First-principles data

With DFT (r2SCAN), we obtain for a neutral silicon-on-palladium antisite in orthorhombic La2PdSi3 (Fmmm) (24-atom host supercell) a mean outward displacement of first-shell atoms from the defect site of 0.019 angstrom and a maximum atomic displacement in the host lattice of 0.048 angstrom.
Calculations on a neutral niobium-site vacancy in rhombohedral Ca4HfNb3N8 (R-3m) (32-atom host supercell) with DFT (r2SCAN) yield a mean outward displacement of first-shell atoms from the defect site of 0.160 angstrom and a maximum atomic displacement in the host lattice of 0.254 angstrom.
With DFT (PBEsol), we obtain for a neutral cesium-site vacancy in elpasolite Cs2NaYCl6 (30-atom host supercell) a mean outward displacement of first-shell atoms from the defect site of 0.091 angstrom and a maximum atomic displacement in the host lattice of 0.214 angstrom.
Calculations on a neutral copper-site vacancy (8-fold site) in orthorhombic YCu3Al2 (Cmmm) (36-atom host supercell) with DFT (r2SCAN) yield a mean outward displacement of first-shell atoms from the defect site of -0.029 angstrom and a maximum atomic displacement in the host lattice of 0.059 angstrom.
With DFT (r2SCAN), we obtain for a neutral titanium-site vacancy (14-fold site) in hexagonal Ti6CoGa2 (P-62m) (27-atom host supercell) (remark: doubtful: the result may have an error that comes from the set-up or the analysis) a mean outward displacement of first-shell atoms from the defect site of -0.152 angstrom.
Calculations on a neutral lanthanum-site vacancy in orthorhombic KLaTi2O6 (Imm2) (40-atom host supercell) with DFT (r2SCAN) yield a mean outward displacement of first-shell atoms from the defect site of 0.147 angstrom and a maximum atomic displacement in the host lattice of 0.476 angstrom.
Calculations on a neutral beryllium-site vacancy in tetragonal SrBeAsH (P4/nmm) (32-atom host supercell) with DFT (r2SCAN) yield a mean outward displacement of first-shell atoms from the defect site of -0.027 angstrom and a maximum atomic displacement in the host lattice of 0.080 angstrom.
Calculations on a neutral gallium-site vacancy (site 2 of 2) in monoclinic InGa2B2Sb5 (Cm) (30-atom host supercell) with DFT (PBEsol) yield a mean outward displacement of first-shell atoms from the defect site of -0.395 angstrom and a maximum atomic displacement in the host lattice of 0.448 angstrom.
With DFT (r2SCAN), we obtain for a neutral Co vacancy (site 2 of 5) in Co7Ge (Pmm2) (32-atom cell) a mean outward displacement of first-shell atoms from the defect site of -0.021 angstrom and a maximum atomic displacement in the host lattice of 0.121 angstrom.
Calculations on a neutral sodium-site vacancy in post-perovskite NaZnF3 (Cmcm) (30-atom host supercell) with DFT (r2SCAN) yield a mean outward displacement of first-shell atoms from the defect site of 0.100 angstrom and a maximum atomic displacement in the host lattice of 0.141 angstrom.
With DFT (r2SCAN), we obtain for a neutral silicon-site vacancy in rhombohedral Ge5Si (R32) (48-atom host supercell) a mean outward displacement of first-shell atoms from the defect site of -0.286 angstrom and a maximum atomic displacement in the host lattice of 0.320 angstrom.
Calculations on a neutral gallium-on-indium antisite (site 4 of 4) in rhombohedral In4GaAl2As7 (R3m) (42-atom host supercell) with DFT (r2SCAN) yield a mean outward displacement of first-shell atoms from the defect site of -0.142 angstrom and a maximum atomic displacement in the host lattice of 0.169 angstrom.
Calculations on a neutral silver-on-ruthenium antisite in orthorhombic RuAgCuO4 (Imma) (28-atom host supercell) with DFT (r2SCAN) (remark: doubtful) yield a mean outward displacement of first-shell atoms from the defect site of 0.349 angstrom and a maximum atomic displacement in the host lattice of 0.659 angstrom.
Calculations on a neutral W vacancy in W2Mo13 (P-1) (30-atom cell) with DFT (r2SCAN) yield a mean outward displacement of first-shell atoms from the defect site of -0.009 angstrom and a maximum atomic displacement in the host lattice of 0.036 angstrom.
With DFT (r2SCAN), we obtain for a neutral germanium-site vacancy in monoclinic MgGeP2O8 (C2/m) (48-atom host supercell) a mean outward displacement of first-shell atoms from the defect site of 0.219 angstrom and a maximum atomic displacement in the host lattice of 0.304 angstrom.
With DFT (r2SCAN), we obtain for a neutral indium-site vacancy (site 3 of 6) in monoclinic In6GaTe4Se3 (Cm) (42-atom host supercell) a mean outward displacement of first-shell atoms from the defect site of 0.001 angstrom and a maximum atomic displacement in the host lattice of 0.212 angstrom.